Simulation summary

ZrV2C (#63) | DFT (PBEsol) | theoretical band gap 0.0 eV
Ti4Mo3 (Cm), +2% biaxial strain in the (010) plane | hybrid DFT (HSE06) | theoretical band gap 0.0 eV
ScPo (P63/mmc) | DFT (PBEsol) | theoretical band gap 0.0 eV
ordered As2Se0.5S0.5 (#164) | hybrid DFT (HSE06) | theoretical band gap 0.0 eV